DFT results

SOGGA11 run on hexagonal InRhCe (space group #189), (0001)-plane biaxial strain: +0.75% finished: cell volume per atom = 22 Å^3/atom
PET-MAD-S 1.6 (machine-learned potential) run on Hf2GaAl3 (space group R-3m) finished: bulk modulus K = 119 GPa
GGA-PBEsol run on orthorhombic Co4Hf3Ge4 (space group #71) finished: ΔE_f = -0.7 eV per atom
r²SCAN run on rhombohedral Ag2Co3Ti2 (space group #160) finished: electronic density of states near the Fermi level (within about 0.2 eV) = 0.677 states/eV per atom, spin polarization near the Fermi level = -8.14 %, maximum local spin moment = 2.083 Bohr magnetons